crystal; space group; functional; remark; energy of mixing from SnSiO4 and GeSiO4 in the P21 structure [meV/atom]
ordered Sn0.25Ge0.25Si0.5O2; P1; PBEsol; doubtful: the cell and its end members may not have kept one structure; 10.76